First-principles data

crystal & space group & method & remark & polycrystalline transverse sound velocity [km/s] & Debye temperature from elastic wave velocities [K] \\
\hline
Mg2Zr3TiO10 & Cm & DFT (PBEsol) & - & 3.772 & 537.1 \\
Zn3CdSb4P4 & P1 & DFT (PBEsol) & - & 2.139 & 249.2 \\
Rh2SnPb3 & Pn-3m & MACE-MPA-0 (machine-learned potential) & - & 1.435 & 165.9 \\
Ca4TeSeF4 & Cmmm & PET-MAD-S 1.6+D3(BJ) (machine-learned potential) & - & 2.944 & 369.4 \\
Hf4Ta2Nb2Si3Ge & C2 & PET-OMat-S (machine-learned potential) & - & 2.580 & 326.9 \\
PbZnSe2 & Pmn2_1 & DFT (PBEsol) & - & 1.156 & 129.4 \\
Zr3TiCo4Si4 & I4mm & SevenNet-0 (machine-learned potential) & - & 2.685 & 368.1 \\
InAl3P3Sb & R3m & DFT (PBEsol) & - & 3.189 & 368.4 \\
Be2SnPbSb4 & I-4 & PET-OMAD-S (machine-learned potential) & - & 1.956 & 214.0 \\
RbKPdBrCl3 & Pm & PET-MAD-S 1.6 (machine-learned potential) & - & 1.658 & 172.8 \\
Cd3Zn2Se2S2Te & Imm2 & Stillinger-Weber (force field) & - & 2.449 & 275.9 \\
In2AlGaSe4 & Cm & PET-OMAD-S+D3(BJ) (machine-learned potential) & doubtful: it relaxed to a cell whose proportions differ from the given one's by over 8% & 1.697 & 195.8 \\
BaCaAg2AsP & C2/m & DFT (PBEsol) & - & 2.442 & 283.2 \\
Sr2SnS3Se & Ama2 & DFT (PBEsol) & - & 1.856 & 205.5 \\
Y2ScPt6Pd3 & C2/m & PET-OMat-S (machine-learned potential) & - & 2.173 & 281.6 \\
SnGeSi2O8 & Immm & DFT (PBEsol) & - & 5.000 & 787.4 \\
ordered Na2Se0.5S0.5 & P4/mmm & DFT (PBEsol) & - & 2.697 & 308.0 \\
NaHfZrN3 & C2/m & MACE-MPA-0 (machine-learned potential) & - & 3.167 & 445.7 \\
Pb5SnTe6 & C2/m & DFT (PBEsol) & - & 1.861 & 191.5 \\
Au2In5Sn3 & P1 & PET-OMat-S (machine-learned potential) & - & 1.086 & 123.6 \\
SbSAt & P2_1/m & DFT (LDA) & - & 1.014 & 106.1 \\
BaLaAuS3 & Cmcm & DFT (PBEsol) & - & 1.752 & 200.5 \\
BAl3P3As & P3m1 & DFT (PBEsol) & - & 4.019 & 501.6 \\
ordered Sc0.5In0.5N & Pmma & DFT (PBEsol) & - & 3.235 & 449.9 \\
NbPt2Cu & Pmmm & DFT (PBEsol) & - & 2.538 & 345.9 \\
BaSr3Bi2In2S10 & Cm & PET-OMat-S+D3(BJ) (machine-learned potential) & - & 2.192 & 248.0 \\
Ge2SO3 & P2_1 & SevenNet-0 (machine-learned potential) & - & 2.313 & 288.6 \\
Nb6RuIr & Pm-3 & PET-OMAD-S (machine-learned potential) & - & 2.743 & 358.0 \\
LiCu3O2 & P2 & DFT (PBEsol) & - & 1.383 & 203.1 \\
Lu3C & Immm & DFT (r2SCAN) & - & 2.166 & 251.7 \\
Ca2HfZrSb3P & Pm & PET-MAD-S 1.6 (machine-learned potential) & - & 2.584 & 287.3 \\
AgAlSnTeS3 & P1 & MACE-MPA-0+D3(BJ) (machine-learned potential) & - & 1.663 & 188.7 \\